{"formula": "PtNi3 intermetallic", "sg": "C2/m, no. 12", "case": "(0 1 0) slab, 3.9 Å thick layer", "xc": "hybrid DFT (HSE06)", "electron work function [eV]": 4.37}
{"formula": "Ti2NbCN2 (1 0 0) surface", "sg": "I4mm, no. 107", "case": "4.6 Å thick layer", "xc": "BLYP", "electron work function [eV]": 2.97}
{"formula": "WCu4Al3 intermetallic", "sg": "P4/mmm, no. 123", "case": "(1 1 0) slab, 9.7 Å thick layer", "xc": "DFT (PBEsol)", "electron work function [eV]": 4.48}
{"formula": "β-Cr2N", "sg": "P-31m", "case": "(10-10) surface, 8.2 Å film", "xc": "DFT (PBEsol)", "electron work function [eV]": 4.42, "experiment": "Cr2N (P-31m): work function = 3.45 eV (film, 298 K, ion-plasma coating on steel, glow-discharge cleaned, contact potential difference)"}
{"formula": "Mg2LaSnGe (magnesium lanthanum tin germanide)", "sg": "I4mm, no. 107", "case": "(1 0 0) slab, 11.0 Å thick layer", "xc": "DFT (PBEsol)", "electron work function [eV]": 3.74}
{"formula": "CeTiGe", "sg": "P4/nmm", "case": "(100) surface, 8.0 Å film", "xc": "PBEsol+SOC", "electron work function [eV]": 2.93}
{"formula": "Ag4CuIn intermetallic", "sg": "P4/mmm, no. 123", "case": "(1 1 0) slab, 8.4 Å thick layer", "xc": "r2SCAN+D3(BJ)", "electron work function [eV]": 4.32}
{"formula": "Ca2LaAg2Ge2 (calcium lanthanum silver germanide)", "case": "(11-20) surface slab, ~11 Å thick, indexed on the ordered crystal's axes, outermost Ag replaced by Li", "xc": "HSEsol", "electron work function [eV]": 2.92}